DFT results

junction between Pb0.5Sr0.5SnO3 and Y0.5La0.5ScO3 on a (001) KTaO3 substrate
functional: a dielectric-dependent hybrid+SOC
valence band discontinuity ΔEv (positive if higher in Pb0.5Sr0.5SnO3): 0.524 eV
calculated band gap of Pb0.5Sr0.5SnO3: 3.373 eV
calculated band gap of Y0.5La0.5ScO3: 6.321 eV

ZrSe2(0001) (P-3m1)/YPtSb(110) (F-43m) interface
functional: r²SCAN+rVV10
ideal work of separation: 0.86 J/m²
shortest interatomic distance across the interface: 2.63 Å
dipole potential step across the interface: 1.51 eV

Sm(0001) (P63/mmc)/TiSi2(010) (Cmcm) interface
functional: r²SCAN+rVV10
ideal work of separation: 3.35 J/m²
shortest interatomic distance across the interface: 2.75 Å
ΔΦ (Sm relative to TiSi2): -1.93 eV

film of Tl(0001) on Y2Si2O7(110) (thortveitite type)
functional: r²SCAN+rVV10 with HSE06 band edges
ΦBn: 2.19 eV

GaN(11-20) (P63mc)/Ba4Sb2O(001) (I4/mmm) stack
functional: r²SCAN+rVV10 with HSE06 band edges
valence band discontinuity ΔEv (positive if higher in GaN): -2.31 eV
conduction band discontinuity ΔEc (positive if higher in GaN): -0.07 eV

ThOTe(001) (P4/nmm)/InP(100) (F-43m) stack
functional: r²SCAN+rVV10 with HSE06 band edges
valence band discontinuity ΔEv (positive if higher in ThOTe): -0.35 eV
conduction band discontinuity ΔEc (positive if higher in ThOTe): -1.19 eV

HfMo on amorphous SiO2
functional: r²SCAN with HSE06 band edges
remark: a learned potential made the glass; doubtful
ΦBp: 5.463 eV

Ia-3 La2O3(110) on P-4m2 CdZnTe2(100) [zincblende (110)]
functional: r²SCAN+rVV10 with HSE06 band edges
valence band discontinuity ΔEv (positive if higher in La2O3): -1.32 eV
conduction band discontinuity ΔEc (positive if higher in La2O3): 2.06 eV

Fm-3m LaTe(100) on R-3c MgCO3(10-14)
functional: r²SCAN+rVV10
shortest interatomic distance across the interface: 2.74 Å
dipole potential step across the interface: 0.16 eV

junction between Si0.59375Ge0.3125Sn0.09375 and Ge on a (110) Ge substrate
functional: HSE06+SOC
conduction band discontinuity ΔEc (positive if higher in Ge): 0.165 eV
valence band discontinuity ΔEv (positive if higher in Si0.59375Ge0.3125Sn0.09375): -0.328 eV
calculated band gap of Si0.59375Ge0.3125Sn0.09375: 0.879 eV
calculated band gap of Ge: 0.716 eV

CuAlSe2(101) (I-42d)/AgAlS2(101) (I-42d) stack
functional: r²SCAN+rVV10
remark: not checked against measurements
valence band discontinuity ΔEv (positive if higher in CuAlSe2): 1.18 eV
conduction band discontinuity ΔEc (positive if higher in CuAlSe2): 0.18 eV

Rh2Si contact on Si(111), with segregated H
functional: DFT-r2SCAN
interface energy E_int: 0.26 J/m²

MnIr(112) (P4/mmm)/Pd(110) (Fm-3m) interface
functional: r²SCAN+rVV10
ideal work of separation: 5.31 J/m²
shortest interatomic distance across the interface: 2.61 Å
ΔΦ (MnIr relative to Pd): -0.57 eV

film of Sn(100) on SrO(001) (rock salt type)
functional: r²SCAN+rVV10
equilibrium interfacial distance d0: 2.96 Å

Mo3Zn electrode on a-SiO2
functional: r²SCAN with HSE06 band edges
remark: a learned potential made the glass; doubtful
ΦBp: 5.319 eV

Pb in place of Ge or Si at the interface of Si on Si0.75Ge0.25(001), 0.83×10¹⁴ per cm²
functional: DFT-r2SCAN
remark: the alloy is an ordered stand-in
bulk-to-interface segregation energy ΔE_seg (Si0.75Ge0.25 bulk reference): -0.02 eV
dopant segregation energy (interface minus Si bulk): -0.03 eV
band offset shift (Si − Si0.75Ge0.25): 0.00 eV

GdGaO3(100) (Pnma)/ZrO2(110) (Pca21) interface
functional: r²SCAN+rVV10
ideal work of separation: 2.46 J/m²
shortest interatomic distance across the interface: 2.02 Å
dipole potential step across the interface: 0.97 eV

RhTe contact on Si(111)
functional: DFT-r2SCAN
interface energy E_int: -0.64 J/m²

Pm-3m Fe4N(110) on P-43m Cu3NbSe4(110)
functional: r²SCAN+rVV10
remark: this method failed a lab check: work of separation
ideal work of separation: 1.65 J/m²

Pd3Te2(010) (Cmcm)/TaSi2(10-10) (P6422) interface
functional: r²SCAN+rVV10
ideal work of separation: 2.93 J/m²
shortest interatomic distance across the interface: 2.31 Å
ΔΦ (Pd3Te2 relative to TaSi2): 0.90 eV

CdTe(110) (F-43m)/CaPtF6(01-12) (R-3) interface
functional: r²SCAN+rVV10
ideal work of separation: 0.18 J/m²
shortest interatomic distance across the interface: 2.47 Å
dipole potential step across the interface: -0.22 eV

ScZn contact on AlN(10-10)
functional: DFT-r2SCAN
interface energy E_int: 0.82 J/m²

film of Cu(001) on NbB(111) (CrB type)
functional: r²SCAN+rVV10
ideal work of separation: 3.59 J/m²
work of adhesion Wad (at most 2γ_metal): 3.59 J/m²
contact angle: 39 °
equilibrium interfacial distance d0: 1.67 Å

crystalline Pt3W electrode on a-Al2O3, with 7 O/nm² at the interface
functional: DFT-r2SCAN
remark: a learned potential made the glass; this method failed its lab check
effective work function: 6.538 eV